DFT results

compound & symmetry & system & functional & result \\
\hline
ZnCuNiSr & R3m, #160 & point defect Cd$_{Zn}$, 1 out of 8 & DFT-PBEsol & density of states within about 0.4 eV of the Fermi level 0.505 states/eV per atom \\
Zn$_{2}$AuAg$_{3}$Mg$_{2}$Sr$_{2}$ & C2, #5 & - & DFT-PBEsol & density of states within about 0.4 eV of the Fermi level 0.489 states/eV per atom; energy of mixing from SrMgAg2Zn and SrMgAu2Zn in the Imm2 structure -12.17 meV/atom \\
PtSnSe$_{4}$ & P-3m1, #164 & point defect Se$_{Pt}^{×}$, simulation box of 24 atoms & r2SCAN+rVV10 & density of states within about 0.4 eV of the Fermi level 0.190 states/eV per atom \\
Hf4NbC5 & R-3m & B substituting for C (site 3 of 3), 1 in 20 & DFT-PBEsol & density of states within about 0.4 eV of the Fermi level 0.211 states/eV per atom \\